Simulation summary

1. SrNi2In [R-3m, rhombohedral]: r2SCAN volume 21.7 Å³ per atom
2. Ba3LaAu4 [P4/mmm]: r2SCAN volume 30.4 Å³ per atom